DFT results

With r2SCAN, we obtain for Ca₂GaSi₃ in No. 160 a heat of formation of -0.45 eV atom⁻¹.
With r2SCAN+rVV10, we obtain for BiHgSbS₄ in No. 8 a density ρ of 6.06 g/cc, a decomposition energy ΔEd (compound minus competing phases) of 51 meV per atom and a cohesive energy of the solid of 2.93 eV atom⁻¹.
With r2SCAN, for the best-conducting or the mean polarisation, we obtain for Li₂AlGe in No. 225 a photon energy at which the interband ε2 reaches 1 for the best-conducting or the mean polarization of 0.38 eV and a lowest plasmon resonance energy (max-conductivity or avg. polarization) of 15.04 eV.
With r2SCAN+rVV10, we obtain for CuScO₃ in No. 194 a heat of formation of -2.13 eV atom⁻¹.
Calculations on AlSbO₄ in No. 30 with HSE06 yield a calculated smallest direct band-gap energy Eg,dir of 4.17 eV, a density ρ of 5.88 g/cc and a decomposition energy ΔEd (compound minus competing phases) of 35 meV per atom.
With r2SCAN, we obtain for PbHfF₆ in No. 148 a static dielectric constant ε0 of 8.5.
With derived from G0W0@r2SCAN (with r2SCAN's spin-orbit coupling added), we obtain for BaCdSbH in No. 164 a calculated absolute difference between the G0W0+SOC band gap and 1.7 eV of 0.44 eV.
Calculations on Cs2KSbF6 in R3 with r2SCAN yield a heat of formation of -2.81 eV atom⁻¹.
Calculations on Li₂SrTl in No. 225 with PBE yield a heat of formation of -0.21 eV atom⁻¹.
Calculations on Ca2In3Al in P3m1 with r2SCAN yield a heat of formation of -0.52 eV atom⁻¹.
With DD-r2SCANH with spin-orbit coupling, we obtain for ordered K₀.₅Na₀.₅IO₃ in No. 4 an excess of the smallest direct bandgap over the fundamental bandgap at the DD-r2SCANH level of 0.07 eV.
Calculations on Cs₃LiAg₂Te₃ in No. 38 with r2SCAN+rVV10 yield a calculated smallest direct band-gap energy Eg,dir of 1.50 eV.